Calculated properties

When SiHN(CH₃)₂* dissociation into N(CH₃)₂* and SiH* on Mo(111) is calculated with harmonic transition-state theory on optB88-vdW//rev-vdW-DF2 (remark: the same calculation in rev-vdW-DF2 missed its lab check on barriers), the log10 of the forward rate constant in s⁻¹ at 200 °C is 9.0, the log10 of the forward rate constant in s⁻¹ at 300 °C is 9.8, the log10 of the forward rate constant in s⁻¹ at 400 °C is 10.4 and the log10 of the backward rate constant in site⁻¹ s⁻¹ at 300 °C and unit coverages is 6.9.
We ran harmonic transition-state theory on rev-vdW-DF2 on Zn(C₂H₅)₂Cl(a) → Zn(C₂H₅)₂(a) + Cl(a) on the Ru(0001) facet (remark: this method missed its lab check on barriers; a reactant or product has no intact minimum; further bonds break past the saddle) and found that its log10 of the forward rate constant in s⁻¹ at 200 °C is 11.5, its log10 of the forward rate constant in s⁻¹ at 300 °C is 11.7 and its log10 of the forward rate constant in s⁻¹ at 400 °C is 11.9.
When the reaction CH3CHOH* → CH2CHOH* + H* on W(110) is calculated with harmonic transition-state theory on optB88-vdW//rev-vdW-DF2 (remark: the same calculation in rev-vdW-DF2 missed its lab check on barriers), the log10 of the forward rate constant in s⁻¹ at 200 °C is 9.0, the log10 of the forward rate constant in s⁻¹ at 300 °C is 9.7, the log10 of the forward rate constant in s⁻¹ at 400 °C is 10.1 and the log10 of the backward rate constant in site⁻¹ s⁻¹ at 300 °C and unit coverages is 4.3.
When the reaction N2H4* → 2 NH2* on Rh(111) precovered with 2.0 CH2CHCH2 per nm² (1.01 nm² cell) is calculated with harmonic transition-state theory on r²SCAN+rVV10//rev-vdW-DF2 (remark: the same calculation in rev-vdW-DF2 missed its lab check on clean surfaces' barriers; the slab's lower magnetic state isn't used), the log10 of the forward rate constant in s⁻¹ at 200 °C is 8.8, the log10 of the forward rate constant in s⁻¹ at 300 °C is 9.4, the log10 of the forward rate constant in s⁻¹ at 400 °C is 9.8 and the log10 of the backward rate constant in site⁻¹ s⁻¹ at 300 °C and unit coverages is -4.7.
We ran harmonic transition-state theory on rev-vdW-DF2 on formation of cyclo[C(CH)CCHCHCH]* and H* from cyclo[C(CH₂)CCHCHCH]* on the Al₃Sc(111) facet with Al/Sc termination (remark: this method missed its lab check on barriers) and found that its log10 of the forward rate constant in s⁻¹ at 200 °C is 3.3, its log10 of the forward rate constant in s⁻¹ at 300 °C is 5.1, its log10 of the forward rate constant in s⁻¹ at 400 °C is 6.3 and its log10 of the backward rate constant in site⁻¹ s⁻¹ at 300 °C and unit coverages is 4.2.
We ran harmonic transition-state theory on RPBE//rev-vdW-DF2 on the reaction CH2CH* → C2H2* + H* on Al/Co-terminated CoAl(110) and found that its log10 of the forward rate constant in s⁻¹ at 200 °C is 7.8, its log10 of the forward rate constant in s⁻¹ at 300 °C is 8.7, its log10 of the forward rate constant in s⁻¹ at 400 °C is 9.4 and its log10 of the backward rate constant in site⁻¹ s⁻¹ at 300 °C and unit coverages is 2.2.
When the reaction CCHCH2CHCCHCH2CO* + O* → CCHCH2CHCCCH2CO* + OH* on Ir(111) is calculated with harmonic transition-state theory on RPBE//rev-vdW-DF2 (remark: the barrier may be too low, as DFT didn't follow the whole path), the 200 °C forward rate constant per site at unit coverages, log10(k/s⁻¹) is 1.9, the 300 °C forward rate constant per site at unit coverages, log10(k/s⁻¹) is 4.0, the 400 °C forward rate constant per site at unit coverages, log10(k/s⁻¹) is 5.5 and the log10 of the backward rate constant in site⁻¹ s⁻¹ at 300 °C and unit coverages is 3.0.
When the reaction CCNH2* → CNH2* + C* on Co(0001) is calculated with harmonic transition-state theory on rev-vdW-DF2 (remark: this method missed its lab check on barriers), the log10 of the forward rate constant in s⁻¹ at 200 °C is 2.9, the log10 of the forward rate constant in s⁻¹ at 300 °C is 4.6, the log10 of the forward rate constant in s⁻¹ at 400 °C is 5.7 and the log10 of the backward rate constant in site⁻¹ s⁻¹ at 300 °C and unit coverages is 5.3.
We ran harmonic transition-state theory on RPBE//rev-vdW-DF2 on the elementary step *SiH₂Br → *SiH₂ + *Br on tetragonal-phase MoSi₂(110) with mixed Mo/Si termination and found that its log10 of the forward rate constant in s⁻¹ at 200 °C is 11.1, its log10 of the forward rate constant in s⁻¹ at 300 °C is 11.4, its log10 of the forward rate constant in s⁻¹ at 400 °C is 11.6 and its log10 of the backward rate constant in site⁻¹ s⁻¹ at 300 °C and unit coverages is 7.3.
We ran harmonic transition-state theory on rev-vdW-DF2 on the reaction Co(CH3NC(CH2)NCH3)(Me-amd)* → Co(Me-amd)* + CH3NC(CH2)NCH3* on Si-terminated CoSi2(111) (Me-amd: N,N'-dimethylacetamidinate) (remark: this method missed its lab check on barriers; the barrier may be too low, as DFT didn't follow the whole path) and found that its log10 of the forward rate constant in s⁻¹ at 200 °C is 4.3, its log10 of the forward rate constant in s⁻¹ at 300 °C is 6.1, its log10 of the forward rate constant in s⁻¹ at 400 °C is 7.4 and its log10 of the backward rate constant in site⁻¹ s⁻¹ at 300 °C and unit coverages is 0.3.
We ran harmonic transition-state theory on rev-vdW-DF2 on the dissociation of adsorbed SiH into adsorbed H and Si on the Si-terminated PtSi(011) surface (lattice parameters b < a < c) (remark: this method missed its lab check on barriers) and found that its log10 of the forward rate constant in s⁻¹ at 200 °C is 9.1, its log10 of the forward rate constant in s⁻¹ at 300 °C is 9.8, its log10 of the forward rate constant in s⁻¹ at 400 °C is 10.3 and its log10 of the backward rate constant in site⁻¹ s⁻¹ at 300 °C and unit coverages is 6.8.